Simulation summary

1. ordered Ge₀.₁Si₀.₉ (space group R3m): r2SCAN hole mass (harmonic mean over directions) 0.209 m_e
2. KNO₃-III: PBEsol (remark: doubtful) hole mass (harmonic mean over directions) 3.400 m_e
3. Cu₂HOCl (space group P4mm): r²SCAN+D3(BJ) (remark: doubtful) hole mass (harmonic mean over directions) 3.309 m_e
4. Rb₂Cd₂SnTe₄ (space group C2/m): PBEsol hole mass (harmonic mean over directions) 0.657 m_e, shear modulus (Hill average) 11.83 GPa, Young's modulus (Hill average) 29.91 GPa, Poisson's ratio (Hill average) 0.265, longitudinal speed of sound in a polycrystal 2.621 km/s
5. SrZnWO5 (space group C2/c): PBEsol (remark: doubtful: two programs disagree under PBEsol) hole mass (harmonic mean over directions) 1.048 m_e
6. CuAl₂AsTe₂ (space group I4̄m2): TASK hole mass (harmonic mean over directions) 0.412 m_e
7. YZnPS (space group R3̄m): HLE17 hole mass (harmonic mean over directions) 1.032 m_e
8. CaMgS₂ (space group Cmcm): LDA (remark: doubtful) hole mass (harmonic mean over directions) 0.819 m_e